Computed values

Compound & Space group & Case & Functional & net magnetic moment μ [μ_B/atom] \\
\hline
NbRuBa$_{2}$O$_{6}$ & P4/mmm & uniaxially strained by +3% along [110] & PBEsol & 0.1 \\
MgMnF4 & Cmmm & +3% uniaxial strain along [010], other dimensions held & LDA (VWN) & 0.8 \\